Calculated properties

| formula | system | functional | remark | smallest-magnitude principal value of the ¹¹⁵In hyperfine tensor [MHz] | ¹¹⁵In A-tensor principal component (middle in magnitude) [MHz] | largest-magnitude principal value of the ¹¹⁵In hyperfine tensor [MHz] |
|---|---|---|---|---|---|---|
| bixbyite indium(III) oxide | O_{i}-Zr_{In}, charge 0, spin 1/2, on the In site with 6 O at a mean 2.19 Å, about C1 symmetry, nucleus: In with 6 O at 2.13 to 2.27 Å, 3.11 Å from the atom with the most spin | DFT-HSE06 | this charge is never the stable one; the isotropic part lacks core polarization | -44.9 | -45.4 | -49.0 |